{"compound": "two-atom system of uncharged Mg and Hf in free space", "system": "lowest state identified, spin-unrestricted SCF", "method": "scalar-relativistic r2SCAN", "net number of unpaired spins (0.25 Å apart)": 2, "net number of unpaired spins (0.3 Å apart)": 2, "net number of unpaired spins (0.35 Å apart)": 2, "net number of unpaired spins (0.4 Å apart)": 2, "net number of unpaired spins (0.45 Å apart)": 2, "net number of unpaired spins (0.5 Å apart)": 2}
{"compound": "reaction Mo(N(CH3)2)2* → Mo(N(CH3)2)* + N(CH3)2* on Si-terminated tetragonal MoSi2(112)", "method": "harmonic transition-state theory on optB88-vdW//rev-vdW-DF2", "remark": "the same calculation in rev-vdW-DF2 missed its lab check on barriers; no saddle was found on the path", "log10 of the forward rate constant in s⁻¹ (200 °C)": 3.7, "log10 of the forward rate constant in s⁻¹ (300 °C)": 5.5, "log10 of the forward rate constant in s⁻¹ (400 °C)": 6.7, "log10 of the backward rate constant in s⁻¹ (300 °C, per site at unit coverages)": 6.4}
{"compound": "amorphous InGaZnO4 of low density (5.24 g/cm³)", "system": "O atom (neighbours Ga at 1.83 Å (which has 4 O), Zn at 1.93 Å (4 O), Zn at 1.95 Å (4 O)), defect-free, quenched sample 8", "method": "HSE06 ΔSCF on r2SCAN geometries", "remark": "not checked against measurements; a learned potential made the glass", "core-level O 1s binding-energy shift (relative to its element's mean in the defect-free film) [eV]": 0.04}
{"compound": "antipolar Pbca ZrO2 (011) slab in vacuum (8 cation layers)", "system": "orientation given in the axes of a 10.1 × 5.3 × 5.1 Å cell, both faces clean", "method": "r2SCAN+rVV10", "remark": "not checked against measurements", "mean cation Bader charge in cation layer 1 (counted from the surface, mean of both faces) [e]": 2.58, "mean cation Bader charge in cation layer 2 (counted from the surface, mean of both faces) [e]": 2.66, "mean cation Bader charge in cation layer 3 (counted from the surface, mean of both faces) [e]": 2.68, "mean cation Bader charge in cation layer 4 (counted from the surface, mean of both faces) [e]": 2.68}
{"compound": "m-ZrO2 (space group P21/c) with substitutional Ga at 12.5% of cation sites and F at 6.25% of anion sites", "system": "stress-free, Zr28Ga4O60F4 SQS supercell, one configuration", "method": "HSE", "mean static permittivity (at fixed strain)": 18.4, "lowest principal static permittivity (at fixed strain)": 16.4, "middle principal static permittivity (at fixed strain)": 19.1, "highest principal static permittivity (at fixed strain)": 19.7}
{"compound": "4H-SiC", "system": "gold on the carbon site (Au_C), polytype 4H, site C_h, q = +3, N_def = 1E20 cm^-3, carrier scattering excluded, direction-averaged", "method": "r2SCAN + T-matrix and Boltzmann transport", "remark": "this method missed its lab check on dopants that give free carriers; the defect's scattering is probably a little low", "lattice thermal conductivity at 200 K [W/(m K)]": 160, "lattice thermal conductivity at 400 K [W/(m K)]": 107, "lattice thermal conductivity at 600 K [W/(m K)]": 81.3}
{"compound": "rutile SnO2", "space_group": "No. 136", "system": "nitrogen on the oxygen site (N_O), charge-neutral paramagnetic centers with 1 unpaired electron, N_def = 1×10^20 cm^-3", "method": "PBEsol (partly with r2SCAN force constants) + T-matrix and Boltzmann transport", "remark": "the same calculation in r2SCAN missed its lab check; leaves out scattering by the defect's spin or reorientation", "mean phonon-defect scattering rate from the force-constant change alone (1.5 THz) [ns⁻¹]": 0.24, "mean phonon-defect scattering rate from the force-constant change alone (2 THz) [ns⁻¹]": 1.1, "mean phonon-defect scattering rate from the force-constant change alone (3 THz) [ns⁻¹]": 8.1, "mean phonon-defect scattering rate from the force-constant change alone (4 THz) [ns⁻¹]": 7.3, "mean phonon-defect scattering rate from the force-constant change alone (6 THz) [ns⁻¹]": 11, "mean phonon-defect scattering rate from the force-constant change alone (8 THz) [ns⁻¹]": 22}
{"compound": "amorphous Ga-Zn oxide (Ga:Zn = 1:5)", "system": "Zn atom (bonded to 4 O at 1.90 to 2.04 Å), defect-free, quenched sample 2", "method": "LAK on r2SCAN geometries", "remark": "such values missed their lab check; a learned potential made the glass", "quadrupole coupling C_Q of ⁶⁷Zn [MHz]": -13.8}
{"compound": "vacancy-compensated HfO2:Al (space group P42/nmc, 12.5 at.% Al on a cation basis, 3.12% of O sites empty, dopants successively filling neighboring cation planes ⊥ b of the polar phase)", "system": "fully relaxed Hf28Al4O62 supercell", "method": "r2SCAN+rVV10", "mean Bader charge of Al [e]": 2.59, "mean Bader charge of Hf [e]": 2.73, "mean Bader charge of O [e]": -1.40}
{"compound": "RuAl", "space_group": "Pm-3m", "system": "Zr on Al's site at the antiphase boundary on (110), with a shift of 1/2[1-11], after sliding sideways from the ideal structure", "method": "PBEsol on r2SCAN geometries", "remark": "not checked against measurements", "segregation energy (on the site nearest the fault plane, negative if bound) [eV]": -0.131}
{"compound": "the gas-phase dissociation IrCl(OH)⁻ → Ir(OH) + Cl⁻", "method": "ωB97M-V//ωB97X-D3(BJ)", "remark": "not checked against measurements", "dissociation energy at 0 K [eV]": 2.89}
{"compound": "Hacac adsorbed on Ru/Si-terminated CsCl-type RuSi(110)", "system": "Hacac: acetylacetone (enol)", "method": "detailed balance with unit sticking on rev-vdW-DF2", "remark": "this method missed its lab check on binding energies", "log10 of the desorption rate constant in s⁻¹ (200 °C)": 10.7, "log10 of the desorption rate constant in s⁻¹ (300 °C)": 12.2, "log10 of the desorption rate constant in s⁻¹ (400 °C)": 13.2}
{"compound": "Si(100)-(2×1), with one H on each dimer atom", "system": "etch step (*Ge)(*Si)(*SiH)SiH + H(g) → (*Ge)(*SiH)SiH2 + *Si• (H• breaking the Si-Si back bond; Ge in place of one of the site's Si neighbours), 1.18 nm² cell", "method": "r2SCAN+rVV10", "remark": "this method missed its lab check on barriers; no saddle was found; semilocal DFT tends to lower or remove radicals' barriers", "activation barrier (from the start of the path) [eV]": 0.00}
{"compound": "TiN", "space_group": "No. 225", "system": "vacancy-mediated migration of copper, Ti-site species + V_Ti pair, chemical-potential range cut off by elemental precipitation or spontaneous vacancies, stability against other compounds not imposed", "method": "RPBE on r2SCAN geometries", "remark": "the same calculation in r2SCAN missed its lab check; diffusion in real samples may be far faster", "activation energy of diffusion with equilibrium vacancies (Ti-rich) [eV]": 4.41, "activation energy of diffusion with equilibrium vacancies (N-rich) [eV]": 2.65}
{"compound": "a Si vacancy near the interface of HfO2/SiO2 on Si0.75Ge0.25(001) strained to Si", "system": "1.7 Å into the Si0.75Ge0.25 from interface 1, the upper (001) face of Si0.75Ge0.25 against SiO2, at a site bonded to 1 Ge + 3 Si", "method": "HISS", "remark": "one site in one model; a metastable level in HSE06; a nearby site is lower; a lower state of another sort isn't counted; includes a wider rearrangement of the stack; the same calculation in HSE06 missed its lab check", "transition level above valence band of Si0.75Ge0.25 (0/-1) [eV]": 0.56}
{"compound": "In2O3 (Ia-3) with W on 3.12% of the In sites (9.5×10²⁰ cm⁻³)", "system": "periodic array of neutral dopants, site beside 6 O, at the undoped r2SCAN lattice, site symmetry 2, no spin-orbit coupling", "method": "r²SCAN", "remark": "not checked against measurements; another form is close in energy, and other methods may prefer it", "shift of the valence band edge on doping (aligned at the host's cores) [eV]": -0.056, "spectral weight kept by the valence band edge [%]": 90, "share of the valence band edge on W [%]": 0.0, "spin splitting of the valence band edge (minority minus majority) [eV]": 0.015, "shift of the conduction band edge on doping (aligned at the host's cores) [eV]": 0.006, "spectral weight kept by the conduction band edge [%]": 99}
{"compound": "gas-phase dissociative ionization e⁻ + SiCl3(NHtBu) → SiCl2(NHtBu) + Cl⁺ + 2 e⁻", "method": "PBE0-D3(BJ)//ωB97X-D3(BJ)", "remark": "not checked against measurements", "thermochemical threshold energy at 0 K [eV]": 17.61}
{"compound": "reaction Cu(acac)* + H* → Cu* + Hacac* on Al-terminated θ-CuAl2(001)", "system": "Hacac: acetylacetone (enol), acac: acetylacetonate", "method": "harmonic transition-state theory on r2SCAN+rVV10//rev-vdW-DF2", "remark": "the same calculation in rev-vdW-DF2 missed its lab check on barriers; the surface itself rearranges", "log10 of the forward rate constant in s⁻¹ (200 °C, per site at unit coverages)": 0.3, "log10 of the forward rate constant in s⁻¹ (300 °C, per site at unit coverages)": 2.6, "log10 of the forward rate constant in s⁻¹ (400 °C, per site at unit coverages)": 4.2, "log10 of the backward rate constant in s⁻¹ (300 °C, per site at unit coverages)": 8.5}
{"compound": "pristine bixbyite In2O3(111) surface", "system": "ligand transfer O* + Hacac → O-H* + acac*, which hands acac to a top In atom (originally bonded to 5 O), periodic surface cell, 1.78 nm² in area", "method": "r2SCAN+rVV10", "length of the new O-In bond in the product [Å]": 2.27, "length of the new H-O bond in the product [Å]": 0.97}
{"compound": "zinc-blende InAs", "system": "tantalum on the indium site (Ta_In), Δμ_i = 0 for all elements, relative to the elemental phases", "method": "r2SCAN+rVV10 with HSE06 band edges", "remark": "not checked against measurements", "formation energy with Fermi level in mid gap [eV]": 1.38, "most stable charge with Fermi level in mid gap [e]": 2}
{"compound": "Se_int inside the layer in free-standing Janus WSSe monolayer (2H phase)", "method": "HSE", "remark": "the same atoms are lower as another defect; not checked against measurements", "formation energy when neutral (from solid Se) [eV]": 7.06}
{"compound": "W-doped rutile TiO2 (2 W on Ti sites and 1 Ti vacancy per 8 formula units)", "system": "space group C2/m, lowest-energy configuration sampled, fully relaxed at zero pressure", "method": "r2SCAN+rVV10", "remark": "not checked against measurements; its symmetry isn't settled", "effective coordination number of W": 5.2, "largest displacement of W from its ideal site [Å]": 0.17, "largest displacement of O from its ideal site [Å]": 0.20}
{"compound": "baddeleyite-type HfO2", "system": "hydrogen interstitial neighboring a hydrogen interstitial (H_i–H_i), charge +1, spin 1/2, about C1 symmetry, nucleus: Hf with 7 O at 2.06 to 2.25 Å, 3.2 Å from the atom with the most spin", "method": "HSE", "remark": "this charge is never the stable one", "net spin on the atom (in its Voronoi cell) [electrons]": 0.154, "net s spin on the atom (in its PAW sphere) [electrons]": 0.001, "net p spin on the atom (in its PAW sphere) [electrons]": 0.002, "net d spin on the atom (in its PAW sphere) [electrons]": 0.129}
{"compound": "the reaction Ir(cyclo[C(CH2)CHCHCHCH])* → Ir* + cyclo[C(CH2)CHCHCHCH]* on Ir(111)", "method": "r2SCAN+rVV10//rev-vdW-DF2", "remark": "the same calculation in rev-vdW-DF2 missed its lab check", "activation barrier from the adsorbed reactant [eV]": 1.06}
{"compound": "post-reactive complex for MoCl5 + AlH(CH3)2 → MoHCl4 + Al(CH3)2Cl (ligand exchange, gas phase)", "system": "doublet state", "method": "ωB97X-D3(BJ)", "Mo-Cl distance (bond that the reaction breaks) [Å]": 2.58, "Mo-Cl Mayer bond order (bond that the reaction breaks)": 0.57, "Al-H distance (bond that the reaction breaks) [Å]": 2.98, "Al-H Mayer bond order (bond that the reaction breaks)": 0.00, "Mo-H distance (bond that the reaction forms) [Å]": 1.65, "Mo-H Mayer bond order (bond that the reaction forms)": 0.91}
{"compound": "PH3 adsorbed on bare Ru(0001)", "system": "coverage 0.99 per nm², intact", "method": "r2SCAN+rVV10", "remark": "at best metastable, as a reacted form is lower in r2SCAN+rVV10", "deformation energy of the surface [eV]": 0.08, "deformation energy of the adsorbate [eV]": 0.04, "interaction energy of the deformed adsorbate and surface [eV]": -1.97, "nonlocal dispersion term of the adsorption energy [eV]": -0.25, "zero-point energy change on adsorption [eV]": 0.09, "highest harmonic wavenumber of the adsorbate [cm-1]": 2391}
{"compound": "antipolar o-ZrO2 (Pbca) with 6.25% Co cation substitution compensated by 3.12% vacancies on the O sublattice", "system": "stress-free, Zr30Co2O62 SQS supercell, one configuration", "method": "DFT-LDA", "remark": "not checked against measurements", "shortest edge of the pseudocubic cell [Å]": 4.974, "middle edge of the pseudocubic cell [Å]": 5.045, "longest edge of the pseudocubic cell [Å]": 5.194}
{"compound": "interstitial F at the asymmetric 52.2° grain boundary (3 -4 0)/(2 -11 10) (Σ75) in bcc Mo", "system": "site ranked 2 of 129 from the most stable by a learned potential, 0.67 solute atoms per nm²", "method": "RPBE", "remark": "not checked against measurements", "segregation energy from its most stable site in bulk Mo (negative if bound) [eV]": -2.78}
{"compound": "amorphous InGaZnO_x (In/Ga/Zn molar ratio 3/1/2)", "system": "O atom (bonded to 2 In and 2 Zn at 1.88 to 2.22 Å), pristine, quenched model 2", "method": "r2SCAN with semicore states", "remark": "such values missed their lab check; a learned potential made the glass", "quadrupole coupling C_Q of ¹⁷O [MHz]": -3.24}
{"compound": "amorphous SiO2 surface bearing 4.1 OH groups per nm²", "system": "reaction O-H* + HfCl4 → O-HfCl3* + HCl at a full inhibitor layer of CF3COOH (bound by CF3COOH + OH* → C2O2F3* + H2O; 3.4 per nm²), less one molecule per cell,, 1.45 nm² surface unit cell, gas-phase pressure of 10 Pa", "method": "transition-state theory on ωB97M-V//r2SCAN+rVV10", "remark": "not checked against measurements; one patch of a glass that a learned potential made; the slab has a lower form; with estimated vibrations", "log10 of the net rate per site in s⁻¹, ignoring competing reactions (150 °C)": 3.7, "log10 of the net rate per site in s⁻¹, ignoring competing reactions (250 °C)": 3.0, "log10 of the net rate per site in s⁻¹, ignoring competing reactions (350 °C)": 2.4}
{"compound": "V_O in a stack of (001) m-HfO2 between (001) TaC electrodes", "system": "2.1 Å from the outermost atomic plane of the electrode at interface 1, coordinated by 2 Hf and 1 Ta, 7.5×10¹³ cm⁻²", "method": "r²SCAN", "remark": "one site in one model; includes another atom's leaving its site", "number of Bader electrons that the electrode gains from the defect": 0.65, "shortest distance across the vacancy, Hf-Ta [Å]": 3.16}
{"compound": "the gas-phase dissociative electron attachment e⁻ + GaH2(NMe2) → GaH2 + NMe2⁻", "method": "CCSD(T)//ωB97X-D3(BJ)", "remark": "not checked against measurements", "thermochemical threshold energy at 0 K [eV]": 3.06}